We ran PBEsol on neutral Al on the Cu site in L21 ScCu2Al (32-atom cell, from the pure elements) and found that its defect formation enthalpy ΔHf is 0.27 eV.